First-principles data

| Compound | System | Theory | Remark | ⁶⁷Zn quadrupole coupling C_Q (eQV_zz/h) [MHz] |
|---|---|---|---|---|
| low-density amorphous InGaZnO4 (4.75 g/cm³) | Zn atom (bonded to 4 O; 3.49 Å from the defect) at an O vacancy holding two H (charge +2; as one H on metal and a hydroxyl; the missing O was bonded to 2 In, 1 Ga and 1 Zn; nearest metals Ga at 1.9 Å, In at 2.2 Å, In at 2.6 Å, Zn at 2.6 Å and Zn at 3.5 Å) | HSE06 on r2SCAN geometries | such values missed their lab check; a learned potential made the glass; the sign means little, as η is near 1 | -18.7 |